clean (111) surface of rhodium, band of the in-plane vibration of H bonded to three Rh (the higher in wavenumber of 2 such; one mode per cell) at the reacting site before the step NMe2* + H* → HNMe2 (earlier: HNMe2 dissociates at a bond to H), 1.0 nm² surface cell / GGA-PBEsol (remark: such values missed their lab check in r2SCAN+rVV10) / harmonic wavenumber: 871 cm-1